With RPBE on r2SCAN geometries, we obtain for solute Li atoms in Ta<sub>2</sub>C (space group P-3m1, trigonal) (Δμ<sub>i</sub> ≤ 0 and vacancy E<sub>f</sub> ≥ 0 as the only bounds on the rich limits, no limits from other compounds) (remark: the same calculation in r2SCAN missed its lab check) an equilibrium activation energy for diffusion by the Ta vacancy mechanism, relative to its most stable site (Ta-rich limit) of 7.68 eV and an activation energy for Ta-vacancy-mediated diffusion at equilibrium under C-rich conditions, referenced to the most stable site of 6.69 eV.
Calculations on solute Bi atoms in TaC (space group Fm-3m, cubic) (Δμ<sub>i</sub> ≤ 0 and vacancy E<sub>f</sub> ≥ 0 as the only bounds on the rich limits, no limits from other compounds) with RPBE on r2SCAN geometries (remark: the same calculation in r2SCAN missed its lab check; this route is in doubt) yield an equilibrium activation energy for diffusion by the Ta vacancy mechanism, relative to its most stable site (Ta-rich limit) of 7.12 eV and an activation energy for Ta-vacancy-mediated diffusion at equilibrium under C-rich conditions, referenced to the most stable site of 6.70 eV.